tetragonal Mg2YPt9 (P4/mmm, #123), Sn replacing Mg (Sn_Mg), site fraction 1/4 | HSE03 | DOS within ~0.4 eV of E_F: 0.590 states/eV per atom
monoclinic PbSn2HgTe4 (P2/m, #10) | optPBE-vdW | DOS within ~0.4 eV of E_F: 0.369 states/eV per atom